Computed values

ScCl adsorbed on the Al/Sc-terminated Al$_3$Sc(111) surface was studied in rev-vdW-DF2, where its shortest bond from adsorbate Sc to surface Al equals 2.72 Å, its shortest bond from adsorbate Sc to surface Sc equals 3.43 Å, its shortest bond from adsorbate Cl to surface Sc equals 2.67 Å and its Sc-Cl bond length within the adsorbate equals 2.40 Å.